Computed values

CaIr₂As₂ (I4/mmm); r²SCAN; calculated energy band gap: 0.00 eV
Ag₃GaI₄ (Cmcm); r2SCAN+rVV10; net magnetization: 0.00 μB/atom
Cu₄GeO₆ (C222); r2SCAN+U; formation energy per atom: -1.05 eV/atom
RuNbO₅ (P2/c); r2SCAN+rVV10; volume per atom: 11.2 Å³/atom
Hf₂NbO₆ (P2₁/c), NM calculation; r²SCAN; volume per atom: 11.3 Å³/atom
Lu₂MoO₆ (C2/c); r²SCAN; mass density: 8.21 g cm⁻³; E_coh per atom: 6.65 eV/atom
GaRuO₃ (P2/c); r²SCAN; mass density: 7.22 g cm⁻³; decomposition energy ΔEd (compound minus competing phases): 86 meV atom⁻¹; E_coh per atom: 5.03 eV/atom
Gd₂IrO₅ (P2₁/c); r²SCAN; volume per atom: 12.2 Å³/atom
Mg₂ZrAu (P3̄m1); r²SCAN; volume per atom: 20.9 Å³/atom
ZrMoO₅ (P2₁/c); r2SCAN+rVV10; formation energy per atom: -2.76 eV/atom
Fe₇Ir₂ (P3̄m1), double counting: fixed, bands: pbesol, kelvin: 600; PBEsol+DMFT at 600 K with a fixed double counting, paramagnetic; DMFT gap in the paramagnetic phase: 0.0 eV; largest PM-state long-lived site magnetic moment along one axis calculated with DMFT: 2.41 μ_B; maximum DMFT instantaneous local moment √⟨m_z²⟩: 2.69 μ_B
Sr3NiZn2Sb4 (Cm); r²SCAN; formation energy per atom: -0.75 eV/atom